Calculated properties

crystal & space group & system & functional & remark & result \\
\hline
thermal-mode ALD Ru on Ru(0001) (precursor: RuCl4, co-reactant: Zn(C2H5)2) & - & doses: 10 Pa for 2 s then 100 Pa for 10 s, with 5 s purges & a mean-field microkinetic model on r2SCAN+rVV10//rev-vdW-DF2 (worse than guessing on published processes) & this model missed its lab check; the precursor may be bound too weakly, as this method favours another spin; the cycles deposit an excess of the co-reactant's metal, off the film's composition, with solid C favoured; the co-reactant alone keeps depositing its own metal; the outcome rests on a by-product's vapour pressure, which is very unsure & net growth per cycle of ruthenium at a deposition temperature of 200 °C 4.6 atoms/nm²; net growth per cycle of ruthenium at a deposition temperature of 300 °C 18 atoms/nm²; net growth per cycle of ruthenium at a deposition temperature of 400 °C 16 atoms/nm² \\
amorphous InGaZnO4 quenched at 270 K/ps & - & O atom (bonded to 2 In and 1 Zn; 3.70 Å from the defect) at interstitial H (charge +1; as a hydroxyl; nearest metals Ga at 2.5 Å, Zn at 2.5 Å, Ga at 2.7 Å, Ga at 3.4 Å and In at 3.4 Å) & LAK on r2SCAN geometries & such values missed their lab check; a learned potential made the glass & nuclear quadrupole coupling constant C_Q of ¹⁷O 3.95 MHz \\
isolated Ir adatom on Co(10-10) & - & - & transition-state theory on RPBE & the same calculation in r2SCAN+rVV10 missed its lab check on barriers & adatom hop rate per path along the easy diffusion direction at 25 °C 8.5e+10 s⁻¹ \\
surface decomposition of WO2Cl* to WO2* + Cl* on the Si termination of tetragonal-phase WSi2(112) & - & - & harmonic transition-state theory on RPBE//rev-vdW-DF2 & the saddle has no imaginary mode on a rigid slab; the surface itself rearranges & log10 k_fwd (s⁻¹) at 200 °C 7.6; log10 k_fwd (s⁻¹) at 300 °C 8.4; log10 k_fwd (s⁻¹) at 400 °C 9.0 \\
hydroxylated monoclinic ZrO2(-111) with 4.5 bridging OH nm⁻² & - & methoxo(methyl)bis(methylcyclopentadienyl)hafnium adsorbed, A = 1.33 nm² per cell & transition-state theory on r2SCAN+rVV10 & not checked against measurements; includes a rearrangement of the surface & activation energy for molecular desorption from the Arrhenius equation at 250 °C 1.49 eV; lg(A/s⁻¹) for desorption of the undissociated molecule, T = 250 °C 21.6; log10(k_des/s⁻¹) for molecular desorption at 150 °C 3.8; log10(k_des/s⁻¹) for molecular desorption at 250 °C 7.2; log10(k_des/s⁻¹) for molecular desorption at 350 °C 9.5; log10(k_des/s⁻¹) for molecular desorption at 450 °C 11.2 \\
amorphous SiO2 with 4.1 OH per nm² & - & etch step (*O)SiF3 + SF4(g) → *OSF3 + SiF4(g) (SF4 breaking the last Si-O back bond; once the site has reacted with 2 HF), at the Si that starts bonded to F at 1.56, F at 1.57, F at 1.57 and O at 1.60 Å, whose 1.60 Å bond breaks, 1.45 nm² cell & rev-vdW-DF2//r2SCAN+rVV10 & not checked against measurements; one patch of a glass that a learned potential made; one site of one small amorphous model; the surface is metastable, as it has a lower form & E_ads of the reactant (negative if bound) -0.42 eV; net energy change from isolated reactants to isolated products 0.24 eV; energy of reaction for the most favourable site examined, with reactants and products at infinite separation -0.46 eV; reaction energy from separated reactants to adsorbed products -0.08 eV \\
(0001)-oriented β-Si3N4 with 6.0 NH2 and 6.0 NH surface species per nm² & - & band of the symmetric N-H stretch of NH2 bonded to Si (one mode per cell) at the reacting site after the step N-H* + MoF6 → N-MoF5* + HF, in-plane cell area of 1.5 nm² & rev-vdW-DF2 & not checked against measurements; the product may have lower forms & infrared intensity per cell for polarization perpendicular to the surface 5.6 km/mol \\
Ru2Si & No. 62 & freestanding 0.99 nm (001) film, 16 atomic layers, Si termination top and bottom, bulk-truncated d12(Si–Ru) = 0.24 Å & PBEsol on rescaled r2SCAN geometries & - & density of states at the Fermi level 0.800 states/(eV atom) \\
amorphous HfO2 with a surface OH density of 6.7 nm⁻² & - & F atom (bonded to W) of intact adsorbed WF6, adsorption density 0.84 nm⁻² & PBEsol ΔSCF on r2SCAN+rVV10 geometries & not checked against measurements; one small patch, and a learned potential made the glass; partly dissociated, with a bond stretched by over 18%; a bond of the surface opens & F 1s CLS vs. W-bonded F in gas-phase WF6 -4.25 eV \\
amorphous 1:3:6 indium-gallium-zinc oxide & - & O atom (bonded to 1 In, 1 Ga and 2 Zn; 2.93 Å from the defect) at an O vacancy (charge +2; the missing O was bonded to 1 In, 2 Ga and 1 Zn; nearest metals Zn at 2.3 Å, In at 2.6 Å, Ga at 2.8 Å, Ga at 2.9 Å and Ga at 3.1 Å) & r2SCAN & such values missed their lab check; a learned potential made the glass & nuclear quadrupole coupling constant C_Q of ¹⁷O 1.99 MHz; asymmetry parameter η of the electric field gradient tensor 0.64 \\
the transition state of the gas-phase ligand exchange MoCl4 + SiH2I2 → MoCl3I + SiH2ClI & - & triplet path & ωB97X-D3(BJ) & - & unsigned imaginary frequency νi 108 cm^-1; Σq_Hirshfeld (atoms of reactant 1) -0.10 e; net spin population (α − β) on the first reactant moiety 1.97 \\
Sc- and Nb-codoped o-ZrO2 (Pca2₁), Sc at 12.5% and Nb at 12.5% of the cation sublattice & - & mechanically free, single SQS configuration Zr24Sc4Nb4O64, uniform polarization flip, spacer layers turn polar and polar layers turn into spacers & r2SCAN+rVV10 & this method missed its lab check; another path to the same state is lower; real films switch at far lower fields & forward intrinsic coercive field (maximum-slope estimate from the switching path) 12.8 MV/cm; intrinsic switching field from the maximum slope of the energy path, backward 12.8 MV/cm \\